First-principles data

* CsRbCa₂Sb₂ (P4mm), same cell size and shape as CsRbCa₂Bi₂: WC calculated band gap Eg 1.33 eV
* HfZr₂WN₄ (Pmm2): PBEsol electronic density of states near the Fermi level (within about 0.2 eV) 0.363 states/eV per atom, modulus of rigidity (Hill average) 164.4 GPa, Hill-averaged Young's modulus 416.3 GPa, isotropic Poisson ratio (VRH) 0.266, longitudinal wave speed cL in a polycrystal 6.782 km/s, vt (polycrystal) 3.829 km/s